Calculated properties

At the r2SCAN ΔSCF on r2SCAN+rVV10 geometries level, a surface O atom (bonded to 3 Hf, and to Hf of the adsorbate; 1.2 Å below the adsorbate-free surface's top heavy atom) beside intact adsorbed Hf(OiPr)4 on hydroxylated monoclinic HfO2(-111), with 2.3 terminal OH and 2.3 bridging OH per nm² (coverage 0.57 per nm²) (remark: its lab check passed, but had no case like this) shows an O 1s BE (vs. E_vac of the adsorbate-free surface, one-point calibration to experiment) of 535.05 eV, an EB(O 1s) − EB(substrate O 1s) of -0.16 eV, an initial-state part of BE(O 1s) − BE(substrate O 1s) of -0.20 eV and an O 1s final-state shift vs. the substrate line of 0.04 eV.

According to PBEsol ΔSCF on r2SCAN+rVV10 geometries, a surface O atom (bonded to H and Si, and to Zr of the adsorbate; 0.6 Å below the adsorbate-free surface's top heavy atom) beside the adsorbed product of the step O-H* + (O)2Zr(NMe2)2* → (O)3Zr(NMe2)* + HNMe2 (earlier: Zr(NMe2)4 binds at O-H and loses NMe2 as HNMe2, then the grafted group loses NMe2 as HNMe2 to another O-H) on amorphous SiO2 with 4.1 OH per nm² (coverage 0.69 per nm²) (remark: its lab check passed, but had no case like this; one small patch, and a learned potential made the glass; the surface is metastable, as it has a lower form; the product may have lower forms) has an O 1s BE (vs. E_vac of the adsorbate-free surface, one-point calibration to experiment) of 539.12 eV and an EB(O 1s) − EB(substrate O 1s) of 0.96 eV.

At the r2SCAN ΔSCF on r2SCAN+rVV10 geometries level, an O atom (bonded to C, and to Zr of the surface; O-C 1.19 Å, O-surface Zr 2.37 Å) of intact adsorbed CoCp(CO)2 on clean (-111)-oriented monoclinic ZrO2 surface (adsorption density 0.75 nm⁻²) (remark: its lab check passed, but had no case like this; less sure, as electrons probably drifted into a level that the hole pulls down) shows an O 1s BE (vs. E_vac of the adsorbate-free surface, one-point calibration to experiment) of 538.02 eV, an EB(O 1s) − EB(substrate O 1s) of 2.87 eV and an O 1s final-state shift vs. the substrate line of 0.70 eV.

At the r2SCAN ΔSCF on r2SCAN+rVV10 geometries level, a surface O atom (bonded to 2 Al, and to Ta of the adsorbate; 0.1 Å above the adsorbate-free surface's top heavy atom; one of 2 alike) beside the adsorbed product of the step O-H* + O-TaCl4* → (O)2TaCl3* + HCl (earlier: TaCl5 binds at O-H and loses Cl as HCl) on hydroxylated α-Al2O3(0001), with 15.3 bridging OH per nm² (coverage 0.73 per nm²) (remark: its lab check passed, but had no case like this; the product may have lower forms) shows an O 1s BE (vs. E_vac of the adsorbate-free surface, one-point calibration to experiment) of 534.52 eV, an EB(O 1s) − EB(substrate O 1s) of 0.28 eV, an initial-state part of BE(O 1s) − BE(substrate O 1s) of 0.81 eV and an O 1s final-state shift vs. the substrate line of -0.53 eV.